Compound, Symmetry, Theory, Result
RbIrIO6, No. 149, r²SCAN, hole effective mass mh* in the (001) plane 2.6 m_e; hole effective mass along the c axis 16 m_e
Ba5Ag2F12, No. 12, r²SCAN, hole effective mass along [010] 9.2 m_e
FeSeCl7, No. 1, r²SCAN+U+rVV10, effective hole mass along a direction 7° from the a axis 4.3 m_e; hole eff. mass (10° from [01−1]) 13 m_e; hole eff. mass (22° from [011]) 20 m_e
RbBaPuO4, I4mm, r²SCAN, hole effective mass mh* in the (001) plane 3.0 m_e; hole effective mass along the c axis 34 m_e
C14H14N4O6, P-1, r²SCAN+rVV10, effective hole mass along a direction 17° from the a axis 9.2 m_e; effective mass of holes at 14° to the c-axis 34 m_e
K5IBr4, No. 139, r²SCAN+rVV10, hole effective mass mh* in the (001) plane 1.3 m_e
K2NaTaTe4, No. 121, r²SCAN+rVV10, hole effective mass mh* in the (001) plane 0.55 m_e; hole effective mass along the c axis 1.2 m_e
FrPuSbO6, No. 12, r²SCAN, hole eff. mass (4° from ab-plane normal) 5.4 m_e; effective hole mass along a direction 4° from the a axis 11 m_e; hole effective mass along [010] 16 m_e
Na3Mn2TaSe6, C2/m, r²SCAN, effective hole mass along a direction tilted 5° from the normal to the b–c plane 0.48 m_e; hole effective mass along [010] 0.76 m_e; effective mass of holes at 5° to the c-axis 1.2 m_e
MgGeS3, P21/c, r²SCAN+rVV10, hole effective mass along the c axis 0.65 m_e; hole effective mass along [010] 2.0 m_e; hole effective mass along a* 26 m_e
Ag5ScF8, No. 82, r²SCAN, hole effective mass mh* in the (001) plane 3.2 m_e
C9H22ClNO6, No. 2, r²SCAN+rVV10, hole eff. mass (4° from [01−1]) 12 m_e
C11H5N3O4, No. 2, r²SCAN+rVV10, effective mass of holes at 18° to the c-axis 5.0 m_e; hole effective mass at 14° from the b axis 13 m_e
C30H8F10N4, No. 2, r²SCAN+rVV10, effective hole mass along a direction 3° from the a axis 1.2 m_e; hole effective mass at 4° from the normal to the ac plane 7.0 m_e
Fr5AmO6, No. 12, r²SCAN, hole effective mass along [010] 4.8 m_e; hole effective mass along a* 11 m_e; hole effective mass along the c axis 41 m_e
K3NaZn2Sn2, No. 6, r²SCAN, effective mass of holes at 15° to the c-axis 0.48 m_e; hole effective mass along [010] 0.99 m_e; effective hole mass along a direction tilted 15° from the normal to the b–c plane 3.6 m_e
YbO2, No. 12, r²SCAN, hole effective mass along [010] 8.1 m_e; hole effective mass along a 9.8 m_e
CsPbF5, No. 74, r²SCAN, hole effective mass along [010] 5.2 m_e; hole effective mass along the c axis 5.5 m_e
Tl3Pu3HfS8, No. 166, r²SCAN+rVV10, hole effective mass mh* in the (001) plane 2.9 m_e
TlBS3, No. 9, r²SCAN, effective hole mass along a direction 6° from the a axis 1.1 m_e; hole effective mass along [010] 1.6 m_e; hole eff. mass (6° from ab-plane normal) 3.5 m_e
BaSnS2, No. 14, r²SCAN+rVV10, effective hole mass along a direction 15° from the a axis 0.53 m_e; hole effective mass along [010] 0.56 m_e; hole eff. mass (15° from ab-plane normal) 0.71 m_e
KNaC2, Pnma, r²SCAN, hole effective mass along [010] 1.2 m_e; hole effective mass along a 8.1 m_e; hole effective mass along the c axis 8.8 m_e
KBaOsO4, No. 107, r²SCAN, hole effective mass mh* in the (001) plane 3.0 m_e; hole effective mass along the c axis 13 m_e
Cs3V5O14, P31m, r²SCAN, hole effective mass mh* in the (001) plane 2.4 m_e
OsAl2, I4/mmm, r²SCAN, hole effective mass mh* in the (001) plane 0.38 m_e; hole effective mass along the c axis 0.14 m_e
GaCrVO6, No. 102, r²SCAN+U, hole effective mass mh* in the (001) plane 1.3 m_e; hole effective mass along the c axis 3.7 m_e
Lu3AuO6, No. 2, r²SCAN, hole effective mass at 2° from the b axis 0.83 m_e; effective hole mass along a direction 4° from the a axis 6.2 m_e; out-of-plane hole effective mass (⊥ ab) 9.9 m_e
CrVAsO6, No. 102, r²SCAN+U, hole effective mass mh* in the (001) plane 2.0 m_e
C5H5NICl, No. 2, r²SCAN+rVV10, hole eff. mass (10° from [111]) 3.3 m_e; effective hole mass along a direction tilted 29° from the normal to the b–c plane 14 m_e; hole eff. mass (14° from [11−1]) 23 m_e
MoO(OH), No. 11, r²SCAN+U+rVV10, hole eff. mass (5° from [101]) 1.5 m_e; hole eff. mass (3° from [10−1]) 1.6 m_e; hole effective mass along [010] 1.8 m_e
CsVO3, No. 57, r²SCAN, hole effective mass along a 3.9 m_e; hole effective mass along the c axis 16 m_e; hole effective mass along [010] 40 m_e
CuHgPtO4, Imma, r²SCAN, hole effective mass along a 2.4 m_e; hole effective mass along the c axis 3.1 m_e; hole effective mass along [010] 3.9 m_e